Calculated properties

| Compound | Space group | Theory | R2SCAN gap without the coupling [eV] |
|---|---|---|---|
| TiPN3 | Amm2, orthorhombic | r2SCAN | 0.89 |
| LaLi3Te3 | R-3, rhombohedral | r2SCAN | 2.30 |
| V2PaRbO8 | P-3m1, trigonal | r2SCAN | 3.48 |
| Zn2B2O5 | P-1, triclinic | r2SCAN | 4.40 |
| HgBeTe2 | I-42d | r2SCAN | 1.48 |
| C6H8N10O10 | P-1, triclinic | r2SCAN | 2.56 |
| yttrium tribromide | R-3, rhombohedral | r2SCAN | 4.26 |
| C2H6Te2 | C2/c, monoclinic | r2SCAN | 1.60 |